compound  space group  functional  result
NbCoPb intermetallic  F-43m, No. 216  HSE06 hybrid DFT  bulk modulus K 165 GPa
WIr2Al8 intermetallic  Immm, No. 71  HSE06 hybrid DFT  electronic DOS in a window of about ±0.4 eV centered on the Fermi energy 0.201 states/eV per atom